Computed values

Q: What does r2SCAN+U shifted to the HSE06 gap give for VTaGaO₆ in P4₂nm?
A: The refractive index at 589 nm (across c) is 2.32 and the refractive index at 589 nm (along c) is 2.36.